Computed values

amorphous Si3N4 with 4.3 NH2 and 4.3 NH per nm², reaction WF6 → WF5* + F* (opening one of the surface's Si-N bonds), 1.16 nm² cell, gas at 10 Pa
functional: transition-state theory on HSE06-D3(BJ)//r²SCAN+rVV10
remark: r2SCAN+rVV10 missed its lab check on sticking probabilities; a higher saddle may lie on the way; an unconfirmed saddle; its edge-sharing tetrahedra may be unusually reactive; one patch of a glass that a learned potential made; the slab has a lower form; with estimated vibrations
log10 of the backward rate constant (s⁻¹) at 250 °C: 1.7

Mo(NH$_{2}$)Cl$_{3}$* decomposition to Mo(NH)Cl$_{3}$* + H* over Mo/N-terminated β-Mo$_{2}$N(001)
functional: r²SCAN+rVV10//rev-vdW-DF2
remark: the same calculation in rev-vdW-DF2 missed its lab check; may include the slab's own magnetism
E$_{TS}$ − E$_{IS}$, with the adsorbed reactant as initial state: 1.60 eV

an N vacancy in a stack of amorphous SiO2 between TaN(001) electrodes with 4.0 more O per nm², in the electrode's outer plane at interface 1, at a site bonded to 5 Ta, 8.0×10¹³ per cm²
functional: r2SCAN meta-GGA
remark: one site in one model; not checked against measurements
E$_{form}$ (E$_{F}$ = electrode Fermi level, μ referenced to molecular N$_{2}$): 2.47 eV

CH2CNC(ads) → CH2C(ads) + CN(ads) on Ni(111)
functional: harmonic transition-state theory on rev-vdW-DF2
remark: this method missed its lab check on barriers
log10 k$_{fwd}$ (s⁻¹) at 200 °C: 9.3
log10 k$_{fwd}$ (s⁻¹) at 300 °C: 10.0
log10 k$_{fwd}$ (s⁻¹) at 400 °C: 10.6
log10 of the reverse rate constant in s⁻¹ at 300 °C, per site at unit coverages: 4.2

diamond cubic Si [#227], $\mathrm{Cu_{Si}}$, charge 0, spin 1/2, about Cs symmetry, nucleus: Si with 4 Si at 2.36 to 2.37 Å, 4.46 Å from the atom with the most spin, mean of 2 alike
functional: r²SCAN on HSE06 geometries
remark: not the lowest state that a search found; not HSE06's ground state; may be spin-contaminated; sensitive to the k-mesh; rough, as it's sensitive to the k-mesh; the isotropic part lacks core polarization
isotropic ²⁹Si hyperfine parameter A$_{iso}$: -13.7 MHz
A$_{dip}$(²⁹Si) (A∥ = A$_{iso}$ + 2A_dip): -3.31 MHz

formation of the SiHClBr⁺/H⁻ ion pair in electron collisions with free SiH$_{2}$ClBr molecules
functional: PBE0-D3(BJ)//ωB97X-D3(BJ)
remark: not checked against measurements
thermochemical threshold E$_{th}$(0 K): 10.85 eV

lone zinc atom on a free-standing one-layer 1H-WSe$_{2}$ membrane with one missing Se atom in the top face
functional: r²SCAN+rVV10
remark: not checked against measurements
through-plane migration barrier across the sheet from the deepest site: 4.09 eV

3C-SiC [F-43m], interstitial P, charge +5, no free-carrier scattering, 1e20 defects/cm³
functional: r²SCAN + T-matrix and Boltzmann transport
remark: this method missed its lab check on dopants that give free carriers; the defect's scattering is probably a little low; may not be converged in the phonon mesh
LTC at 300 K with the defect modelled as massless and altering only the interatomic force constants: 272 W m-1 K-1